DFT results

1. hydroxylated α-Al2O3(0001), with 15.3 bridging OH per nm², band of the symmetric Si-C stretch of CH3 bonded to Si (mixed with the skeletal bend at Si bonded to two C, N and O; one mode per cell) at the reacting site after the step O-H* + SiMe2(NMe2)2 → O-SiMe2(NMe2)* + HNMe2, 1.4 nm² cell: GGA-PBEsol (remark: such values missed their lab check in r2SCAN+rVV10; the product may have lower forms) ω_harm 666 1/cm
2. HfO2 (amorphous, initially bare) after HBr adsorption to a surface coverage of 0.8 per square nanometer, simulation cell with a 1.20 nm² cross-section parallel to the surface: r²SCAN+rVV10 (remark: from a provisional projection; one patch of a glass that a learned potential made) mean ICOHP in the starting surface of the hafnium–oxygen back bonds that remain intact, surface Hf subsequently bonded to 1 added Br -5.54 eV, mean ICOHP of the intact Hf–O back bonds after modification, for surface Hf bonded to 1 added Br -4.64 eV